DFT results

GGA-PBEsol predicts that Zr₂N (P4₂/mnm) has a volume of 16 Å³/atom.

PET-OMat-S (machine-learned potential) predicts that Zr₂TiSi₆ (C222) (remark: without LO-TO splitting) has a highest zone-center phonon frequency of 354 cm-1.

r²SCAN gives LiCo₂GaO₄ (I4̄2m) a largest spin moment on one atom of 2.430 μB.

HSE gives Pt₃Pd (I4/mmm) (+3% isotropic strain within the (001) plane) a lowest optical phonon at the zone centre (negative if imaginary) of 70.43 cm⁻¹.

GGA-PBEsol gives Sr2PtZn (P4/mmm) (remark: doubtful) a mean Fermi velocity of 5.283 10⁵ m/s.

GGA-PBEsol predicts that Sc₆CuAuIn₄ (I4/mmm) has a formation energy of -0.5 eV/atom.

GGA-PBEsol gives YOsH₆ (R3̄m) (remark: without LO-TO splitting) a highest zone-center phonon frequency of 2023 cm-1.

HSE predicts that PtPdSi₄ (P4/mmm) has a lowest optical phonon at the zone centre (negative if imaginary) of 84.63 cm⁻¹.

PET-OMAD-S (machine-learned potential) predicts that Pd3In (Pm-3m) (-1% uniaxial strain along [001]) has a volume of 16 Å³/atom.

SG4 gives RbNaMg₂Sb₂ (P4mm) a calculated band gap of 0.9 eV.

GGA-PBEsol gives Au₂AsPS₈ (C2) a mean electron effective mass of 0.79 m_e.

DD-r2SCANH predicts that Mg₂Zn₃O₅ (I4̄m2) (-1% isotropic strain within the (001) plane) has a calculated smallest direct gap of 4.097 eV. Experimentally, Zn0.6Mg0.4O (alloy, wurtzite, P63mc) has an optical gap of 4.35 eV (film, 298 K, direct-gap plot, excitonic edge, barrier layer, optical transmittance).